Simulation summary

ωB97M-V//r²SCAN+rVV10 gives EtSH adsorbed on amorphous SiO2 with 4.1 F per nm² (associative (non-dissociative) adsorption at 0.69 nm⁻²) (remark: not checked against measurements; one small patch, and a learned potential made the glass; the surface is metastable, as it has a lower form) an adsorption energy, defined as E(adsorbate/surface) − E(surface) − E(free adsorbate) of -0.48 eV.